We ran LAK with a full core hole on r²SCAN geometries on an O atom (of a hydroxyl; neighbours Ga at 1.87 Å (which has 4 O), Zn at 2.00 Å (4 O); H at 0.966 Å; 0.97 Å from the defect) at interstitial H (charge +1; as a hydroxyl; nearest metals Ga at 2.4 Å, Zn at 2.6 Å, Ga at 3.2 Å, Zn at 3.4 Å and Zn at 3.6 Å) in amorphous Ga-Zn oxide (Ga:Zn = 1:1) (1 eV broadening, energy scale calibrated to ZnO's measured peak) (remark: such values missed their lab check; a learned potential made the glass; includes a lasting rearrangement of the glass) and found that its onset energy of the oxygen K-edge NEXAFS spectrum at the 0.25 Mb level is 533.46 eV, its O K-edge absorption centroid position in the 528–548 eV window is 539.08 eV and its E_peak of the O K-edge absorption (single peak) is 535.9 eV.
When CH2CHCH* → CH2CCH* + H* on the Al-terminated Ni2Al3(10-11) surface is calculated with RPBE//rev-vdW-DF2 (remark: not checked against measurements), the surface reaction energy ΔE, each adsorbate in its own cell is 0.07 eV.
When the gas-phase dissociative ionization e⁻ + GaCl2(NMe2) → GaCl2 + NMe2⁺ (rearranged) + 2 e⁻ is calculated with PBE0-D3(BJ)//ωB97X-D3(BJ) (remark: not checked against measurements), the minimum energy thermochemically required for the reaction at 0 K is 8.89 eV.
When the removal of one surface atom as HfF4(g) on rearranged form of fluorinated monoclinic HfO2(-111), with F, after adsorbing 1.5 HF per nm² (1.31 nm² cell) is calculated with r²SCAN+rVV10 (remark: not checked against measurements; a rebuilt layer, which a real surface needn't reach; an upper bound), the energy of removal at the most favourable site found, using surface ligands where any are needed is 2.76 eV.